Simulation summary

| Crystal | Case | Theory | Remark | Result |
|---|---|---|---|---|
| unsupported (001) nanosheet comprising 12 cationic layers of orthorhombic Pca21-HfO₂ | polar axis c, with 2 H2O taken up on each face and 1 × (H⁺ taken off on the positive face and H⁺ added on the negative face) per 26 Å² cell | r²SCAN+rVV10 | not checked against measurements | separation of cation layers 7 and 8 (layer 1 at the face with positive polarization charge) 2.518 Å; separation of cation layers 8 and 9 (layer 1 at the face with positive polarization charge) 2.518 Å; separation of cation layers 9 and 10 (layer 1 at the face with positive polarization charge) 2.516 Å; separation of cation layers 10 and 11 (layer 1 at the face with positive polarization charge) 2.522 Å; separation of cation layers 11 and 12 (layer 1 at the face with positive polarization charge) 2.505 Å |
| free-standing Hf₀.₅Zr₀.₅O₂ slab (parent phase: monoclinic P21/c, orientation: (110), cation layers: 8) | Hf and Zr in alternate planes, with 1 × (O replaced by NH) on each face per 38 Å² cell | r²SCAN+rVV10 | not checked against measurements; sensitive to the arrangement of H | cation layer 7–8 spacing (numbering from the higher-E_vac side) 1.289 Å |